Simulation summary

Within r2SCAN+rVV10 on rescaled r2SCAN geometries, Cl_{i} in elemental ruthenium (space group P63/mmc) (other low-energy Cl position, CN = 4 (Ru), 1.50 Å to the nearest regular Ru lattice site) (remark: not checked against measurements; the small cell strains the interstitial, raising its energy) is found to have an energy above the r2SCAN ground-state configuration (Cl coordinated by 6 Ru, ZPE not included) of 0.11 eV.
Within RPBE on rescaled r2SCAN geometries, H_{i} in gold (space group Fm-3m) (other low-energy H position, CN = 3 (Au), 1.73 Å to the nearest regular Au lattice site) (remark: not checked against measurements) is found to have an energy above the r2SCAN ground-state configuration (H coordinated by 4 Au, ZPE not included) of 0.11 eV.
Within PBEsol on rescaled r2SCAN geometries, H_{i} in vanadium disilicide (space group P6222) (another low-energy site, H coordinated by 2 V and 2 Si, 1.62 Å from the closest ideal Si lattice site) (remark: not checked against measurements) is found to have an E − E_ref (no ZPE, ref. = most stable site in r2SCAN, with H adjacent to 2 V + 2 Si) of 0.18 eV.
Cl_{i} in platinum dialuminide (space group Fm-3m) (alternative low-energy site, Cl coordinated by 2 Al and 2 Pt, 1.57 Å from the nearest ideal Al position, with host Al displaced off-lattice) was studied in PBEsol on rescaled r2SCAN geometries (remark: not checked against measurements; a lower, broken-up form of the interstitial isn't counted), where its ΔE without ZPE vs. the lowest-energy r2SCAN site (Cl next to 3 Pt and 4 Al, host Al off-lattice) equals 0.24 eV.
Within RPBE on rescaled r2SCAN geometries, H_{i} in tungsten hemicarbide (space group P-31m) (another low-energy site, H with 6 W and 2 C neighbors, 2.10 Å from the nearest ideal W lattice position) (remark: not checked against measurements) is found to have an E − E_ref (no ZPE, ref. = most stable site in r2SCAN, with H adjacent to 6 W + 2 C) of 0.06 eV.
F_{i} in gold dialuminide (space group Fm-3m) (other low-energy F position, CN = 2 (Al), 1.50 Å to the nearest regular Al lattice site) was studied in PBEsol on rescaled r2SCAN geometries (remark: not checked against measurements), where its energy above the r2SCAN ground-state configuration (F coordinated by 2 Al, ZPE not included) equals 0.10 eV.
Within PBEsol on rescaled r2SCAN geometries, P_{i} in nickel monoaluminide (space group Pm-3m) (another low-energy site, P with 4 Ni and 2 Al neighbors, 1.41 Å from the nearest ideal Ni lattice position) (remark: not checked against measurements) is found to have an E − E_ref (no ZPE, ref. = most stable site in r2SCAN, with P adjacent to 4 Ni + 4 Al) of -0.02 eV.
B_{i} in titanium(III) nitride (space group Fm-3m) (other low-energy B position, CN = 4 (N), 1.84 Å to the nearest regular N lattice site) was studied in r²SCAN (remark: not checked against measurements), where its E − E_ref (no ZPE, ref. = most stable site in r2SCAN, with B adjacent to 3 N + 1 Ti) equals 0.06 eV.
Within r²SCAN, C_{i} in cobalt monosilicide (space group P213) (another low-energy site, C coordinated by 3 Co and 3 Si, 1.77 Å from the closest ideal Si lattice site) (remark: not checked against measurements) is found to have an E − E_ref (no ZPE, ref. = most stable site in r2SCAN, with C adjacent to 2 Si + 3 Co) of 0.08 eV.
Within r2SCAN+rVV10 on rescaled r2SCAN geometries, H_{i} in AlMo3 (space group Pm-3n) (other low-energy H position, CN = 4 (Mo), 1.75 Å to the nearest regular Mo lattice site) (remark: not checked against measurements) is found to have an E − E_ref (no ZPE, ref. = most stable site in r2SCAN, with H adjacent to 3 Mo + 1 Al) of 0.06 eV.
Within PBEsol on rescaled r2SCAN geometries, H_{i} in palladium (space group Fm-3m) (other low-energy H position, CN = 6 (Pd), 1.96 Å to the nearest regular Pd lattice site) (remark: not checked against measurements; run without spin, though r2SCAN would give the crystal moments) is found to have an energy above the r2SCAN ground-state configuration (H coordinated by 4 Pd, ZPE not included) of -0.17 eV.
Within RPBE on rescaled r2SCAN geometries, interstitial H in Ta2AlC (space group P63/mmc) (another low site, H next to 3 Ta and 3 Al and 1 C, 2.09 Å from the nearest ideal Ta site) (remark: not checked against measurements) is found to have an E − E_ref (no ZPE, ref. = most stable site in r2SCAN, with H adjacent to 3 Al + 2 Ta) of -0.01 eV.